According to r2SCAN+rVV10, orthorhombic Cs2S(100) on top of tetragonal Cu2ZnSnS4(100), fit 2 has a closest atomic contact across the interface of 3.31 Å.
At the r2SCAN+rVV10 level, orthorhombic YSi(010) on top of orthorhombic AlTaO4(010), fit 2 shows a closest atomic contact across the interface of 2.24 Å and an interface dipole potential of -0.536 eV.
According to r2SCAN+rVV10, cubic NiAl(110) on top of cubic Lu2Ti2O7(110) has a closest atomic contact across the interface of 1.86 Å and an interface dipole potential of 1.52 eV.
At the r2SCAN+rVV10 level, cubic Ag(111) on top of rhombohedral Ba3W2O9(11-23) shows a closest atomic contact across the interface of 2.44 Å and an interface dipole potential of 0.782 eV.